{"compound": "trigonal SrAu2AgAl2", "space_group": "#164", "system": "(11-20) face, 8.8 Å thick layer", "method": "DFT-PBEsol", "vacuum work function [eV]": 4.06}